When the (100) 180° DW in polar Pca21-phase ZrO2 (with the tetragonal pattern kept and the polar layers shifted by half a cell, strained across the polar axis by 0% along a and -3% along b) is calculated with r²SCAN+rVV10 (remark: not checked against measurements), the areal energy density of the domain wall is 499.4 mJ/m², the barrier for rigid one-step wall motion, O staying in its cation tetrahedron is 3.7 mJ/m², the polarization discontinuity across the wall, O retained in its cation tetrahedron is 120.8 μC cm⁻² and the excess thickness due to the domain wall is 10 pm.
We ran LDA on r²SCAN+rVV10 geometries on the (100) 180° DW in polar Pca21-phase HfO2 (with the tetragonal pattern kept and the polar layers in register, strained across the polar axis by 0% along a and +3% along b) (remark: not checked against measurements) and found that its areal energy density of the domain wall is 213.2 mJ/m² and its barrier for rigid one-step wall motion, O staying in its cation tetrahedron is 135.0 mJ/m².